We ran r2SCAN meta-GGA on Ti2CoIn (space group #12) and found that its stiffness matrix element C46 is -15.8 GPa.

We ran HSE06 hybrid DFT on KPdH2Cl8 (space group P-1) and found that its calculated lowest direct bandgap is 1.82 eV.